We ran GGA-PBE on Li$_4$NH (space group I4$_1$/a) (under biaxial strain of -2% in the (100) plane) and found that its effective mass of electrons is 0.50 m_e.
When Cu2PbO2 (space group C2/c) is calculated with DFT-LDA, the effective mass of electrons is 0.38 m_e.